Simulation summary

[r²SCAN+rVV10] Sr2Ta2O7(010)/LiF(100): interface separation energy = 0.406 J/m², minimum interfacial distance = 2.11 Å, potential step due to the interface dipole = 0.713 eV
[r²SCAN+rVV10 with HSE06 band edges] CuAlS2(110)/GaSb(110) junction: valence band offset of the film with respect to the substrate = -1.33 eV, conduction band offset of the film with respect to the substrate = 1.19 eV
[r²SCAN+rVV10] SnO(001)/ZnGeP2(100): interface separation energy = 0.517 J/m², minimum interfacial distance = 2.66 Å, potential step due to the interface dipole = -0.460 eV
[r²SCAN+rVV10] LiC(101)/Sb2Se3(100): interface separation energy = 0.236 J/m², minimum interfacial distance = 2.60 Å, potential step due to the interface dipole = 0.195 eV
[r²SCAN+rVV10] Fm-3m Rb2Se(111) on Fm-3m LiF(100): interface separation energy = 0.191 J/m², minimum interfacial distance = 2.90 Å, potential step due to the interface dipole = -0.450 eV
[r²SCAN+rVV10 with HSE06 band edges] Rh2P(110)/Ba3V2O8(01-12) Schottky contact (remark: this method failed a lab check: a barrier's change between two metals on one substrate): n-type Schottky barrier = 1.86 eV, p-type Schottky barrier = 3.48 eV
[r²SCAN+rVV10] P-62m TaN(10-10) on Fm-3m Cu(110), fit 3: minimum interfacial distance = 1.92 Å
[r²SCAN+rVV10 with HSE06 band edges] P-62m SrP(10-10) on I-42d CuInSe2(110): valence band offset of the film with respect to the substrate = 0.364 eV, conduction band offset of the film with respect to the substrate = 0.759 eV
[r²SCAN+rVV10] Ta(110)/LaOCl(001): minimum interfacial distance = 2.54 Å, potential step due to the interface dipole = 1.23 eV
[r²SCAN+rVV10] cubic ZnS(111)B/BaO2H2(001), coincidence cell 2: interface separation energy = 1.36 J/m², minimum interfacial distance = 1.96 Å, potential step due to the interface dipole = 2.50 eV
[r²SCAN+rVV10] ThP(100)/Cu2SnTe3(010): interface separation energy = 0.841 J/m², minimum interfacial distance = 2.29 Å, work function difference (film minus the substrate) = -1.66 eV
[r²SCAN+rVV10 with HSE06 band edges] BaCu2Se2(100)/InGaP2(112) [zincblende (110)] junction: valence band offset of the film with respect to the substrate = 0.00144 eV, conduction band offset of the film with respect to the substrate = -0.0894 eV
[r²SCAN+rVV10] Au(001) on top of rock salt-type TiC(001): work of interfacial separation per unit area = 2.15 J/m², effective work of adhesion min(W_sep, 2γ_metal) = 2.15 J/m², contact angle = 57.0 deg, interfacial spacing d = 2.20 Å
[r²SCAN+rVV10] Ba3Nb2O8(01-12)/Ag2O(110): interface separation energy = 1.08 J/m², minimum interfacial distance = 2.08 Å, potential step due to the interface dipole = -0.753 eV
[r²SCAN+rVV10 with HSE06 band edges] IrF3(10-11)/MgTa2O6(100) junction: valence band offset of the film with respect to the substrate = 2.08 eV, conduction band offset of the film with respect to the substrate = 0.862 eV
[r²SCAN+rVV10] SrRuO3(010)/NbRh3(100): interface separation energy = 4.61 J/m², minimum interfacial distance = 1.97 Å, work function difference (film minus the substrate) = -0.168 eV
[r²SCAN+rVV10] RhSi(110)/Sc2Te3(001) (remark: this method failed a lab check: work of separation): interface separation energy = 0.906 J/m²
[r²SCAN+rVV10] Cmcm KCuO2(110) on I-42d CuGaSe2(101): interface separation energy = 0.525 J/m², minimum interfacial distance = 1.91 Å, potential step due to the interface dipole = -1.92 eV
[r²SCAN+rVV10] CuSe2(010)/CuAu3(111): interface separation energy = 1.09 J/m², minimum interfacial distance = 2.37 Å, work function difference (film minus the substrate) = -0.0207 eV
[r²SCAN+rVV10] ScNbO4(010)/RuGe(100): interface separation energy = 1.19 J/m², minimum interfacial distance = 2.13 Å, potential step due to the interface dipole = -0.183 eV
[r²SCAN+rVV10 with HSE06 band edges] P63mc CdSe(11-20) on P21/c TaON(100): valence band offset of the film with respect to the substrate = 1.29 eV, conduction band offset of the film with respect to the substrate = -0.331 eV
[r²SCAN+rVV10] PbClF(001)/InSb(100): interface separation energy = 0.224 J/m², minimum interfacial distance = 3.00 Å, potential step due to the interface dipole = -0.0595 eV
[r²SCAN+rVV10] Mo3B2(100)/ThS2(001), coincidence cell 2 (remark: this method failed a lab check: work of separation): interface separation energy = 2.12 J/m²
[r²SCAN+rVV10] I-42m Cu2CdSnTe4(001) on P63/m Ba4Ta2O9(10-12): interface separation energy = 0.539 J/m², minimum interfacial distance = 1.91 Å, potential step due to the interface dipole = 1.59 eV
[r²SCAN+rVV10] NbTe2(20-1)/Ta5B6(010): minimum interfacial distance = 2.21 Å
[r²SCAN, of the electrons alone, at long wavelengths] ErYAl2O6 (space group Pmc2_1, #26): real part of the refractive index = 1.952, birefringence δ = 0.033
[r²SCAN+rVV10 with HSE06 band edges] hexagonal NbN(10-12)/NiO(100) Schottky contact (remark: this method failed a lab check: a barrier's change between two metals on one substrate): n-type Schottky barrier = 2.58 eV, p-type Schottky barrier = 2.05 eV
[a dielectric-dependent hybrid + spin-orbit coupling] β-AlGaO3/β-Al1.5Ga0.5O3 on β-AlGaO3(010): conduction band offset of the second layer with respect to the first layer = 0.406 eV, calculated band gap of the first layer = 6.41 eV, calculated band gap of the second layer = 6.93 eV
[r²SCAN+rVV10] VN(100)/LaTe(100): interface separation energy = 1.38 J/m², minimum interfacial distance = 2.57 Å, work function difference (film minus the substrate) = 0.964 eV
[r²SCAN+rVV10] Ca2SnO4(010)/ZnO(0001)B, coincidence cell 2: interface separation energy = 2.38 J/m², minimum interfacial distance = 1.98 Å
[r²SCAN+rVV10] YScO3(100)/InS(100): interface separation energy = 0.574 J/m², minimum interfacial distance = 2.22 Å, potential step due to the interface dipole = -1.27 eV
[a dielectric-dependent hybrid + spin-orbit coupling] interface of BiScO3 with BaTiO3 grown on BaTiO3(001) (remark: this method failed a lab check: barrier for electrons): conduction band offset of the second layer with respect to the first layer = -1.02 eV